[RPBE//rev-vdW-DF2] reaction Ir(cod)(Cp)* → Ir(Cp)* + cod* on Ir(111) precovered with 5.6 NH per nm², 1.61 nm² cell, cod: 1,5-cyclooctadiene (remark: the layer has a lower arrangement that the search missed; the search may have missed a lower arrangement of the layer; DFT didn't follow the whole path): transition-state level on the energy profile, with the gas-phase reactant as zero = 2.36 eV
[optB88-vdW//rev-vdW-DF2] SiH2Cl2* → SiHCl2* + H* on F-precovered, Si-terminated tetragonal WSi2(112) (14.5 F/nm²), 1.24 nm² surface supercell (remark: the same calculation in rev-vdW-DF2 missed its lab check on clean surfaces' barriers; the layer has a lower arrangement that the search missed; the surface itself rearranges; counts from the reactant's rearranged layer; may include a further rebuilding of the surface): transition-state level on the energy profile, with the gas-phase reactant as zero = 1.01 eV, coverage-induced shift of the transition-state energy from its clean-surface value, both relative to the gas phase = 1.14 eV
[RPBE//rev-vdW-DF2] the reaction Si2Cl6* → SiCl2SiCl3* + Cl* on Co/Si-terminated CoSi(100) precovered with 2.6 CH2CHCH2 per nm², 1.17 nm² cell: transition-state level on the energy profile, with the gas-phase reactant as zero = 1.00 eV, coverage-induced shift of the transition-state energy from its clean-surface value, both relative to the gas phase = 0.77 eV
[r²SCAN+rVV10//rev-vdW-DF2] the reaction Co(CO)3(NO)* → Co(CO)3* + NO* on Co/Si-terminated CoSi2(110) (remark: the same calculation in rev-vdW-DF2 missed its lab check; the saddle has no imaginary mode on a rigid slab; it probably has a faster way to split): transition-state level on the energy profile, with the gas-phase reactant as zero = -2.74 eV
[optB88-vdW//rev-vdW-DF2] step Al(CH3CH(CH2)CH3)3* ⟶ Al(CH3CH(CH2)CH3)2* + CH3CH(CH2)CH3* over Al/Ni-terminated NiAl(110) bearing 6.1 × 10¹⁴ Cl atoms cm⁻², 1.64 nm² surface supercell (remark: the same calculation in rev-vdW-DF2 missed its lab check on clean surfaces' barriers; the saddle has no imaginary mode on a rigid slab; the layer rearranges into a higher form than its reference, and a lower one may exist; the search may have missed a lower arrangement of the layer; the saddle is mainly another motion than the bond's breaking): transition-state level on the energy profile, with the gas-phase reactant as zero = -0.95 eV
[optB88-vdW//rev-vdW-DF2] reaction Mo(CH2CHCH2)Cp(CO)2* → Mo(CH2CHCH2)(CO)2* + (Cp)* on Mo(110) precovered with 1.1 (Cp) per nm², 1.75 nm² surface supercell (remark: the same calculation in rev-vdW-DF2 missed its lab check on clean surfaces' barriers; the saddle has no imaginary mode on a rigid slab; a lower path may have been missed; DFT didn't follow the whole path): transition-state level on the energy profile, with the gas-phase reactant as zero = -2.95 eV
[rev-vdW-DF2] the reaction TiCpCl3* → TiCpCl2* + Cl* on Si-terminated C54-TiSi2(111) precovered with 17.6 Ti per nm², 1.36 nm² cell (remark: this method missed its lab check on clean surfaces' barriers): transition-state level on the energy profile, with the gas-phase reactant as zero = -4.48 eV
[rev-vdW-DF2] SiH3CH3* → SiH2CH3* + H* step on Si-terminated NiSi2(111) at a CO precoverage of 7.8 nm⁻², 1.15 nm² surface supercell (remark: this method missed its lab check on clean surfaces' barriers; the layer has a lower arrangement that the search missed; the surface itself rearranges; the layer is metastable): transition-state level on the energy profile, with the gas-phase reactant as zero = 0.12 eV
[optB88-vdW//rev-vdW-DF2] reaction Rh(cod)(Cp)* → Rh(cyclo[CCH2CH2CHCHCH2CH2CH])(Cp)* + H* on Rh(211) precovered with 1.1 (Cp) per nm², 1.78 nm² cell, cod: 1,5-cyclooctadiene (remark: the same calculation in rev-vdW-DF2 missed its lab check on clean surfaces' barriers): transition-state level on the energy profile, with the gas-phase reactant as zero = -1.68 eV, coverage-induced shift of the transition-state energy from its clean-surface value, both relative to the gas phase = 0.97 eV
[RPBE//rev-vdW-DF2] decomposition of SiCl4* to SiCl3* + Cl* on Ni/Si-terminated NiSi(111) preloaded with 6.9 Cl/nm², 1.16 nm² surface supercell (remark: the saddle has no imaginary mode on a rigid slab; the saddle is mainly another motion than the bond's breaking): transition-state level on the energy profile, with the gas-phase reactant as zero = 3.20 eV, coverage-induced shift of the transition-state energy from its clean-surface value, both relative to the gas phase = 2.15 eV
[optB88-vdW//rev-vdW-DF2] reaction Al(CH3)3* → Al(CH3)2* + CH3* on Al/Rh-terminated RhAl(110) precovered with 11.9 F per nm², 1.01 nm² surface supercell (remark: the same calculation in rev-vdW-DF2 missed its lab check on clean surfaces' barriers; the layer has a lower arrangement that the search missed; the saddle has no imaginary mode on a rigid slab; the surface itself rearranges; counts from the reactant's rearranged layer; may include a further rebuilding of the surface; the top lies below the separated reactants or products): transition-state level on the energy profile, with the gas-phase reactant as zero = -1.85 eV
[optB88-vdW//rev-vdW-DF2] reaction Ru(C2H5)Cp(CO)2* → Ru(CH3CH)Cp(CO)2* + H* on Ru(0001) precovered with 10.1 O per nm², 1.59 nm² surface supercell (remark: the same calculation in rev-vdW-DF2 missed its lab check on clean surfaces' barriers; the barrier may be too high, as the path starts above the reactants' lowest state; any barrier to entering the layer is left out): transition-state level on the energy profile, with the gas-phase reactant as zero = 0.15 eV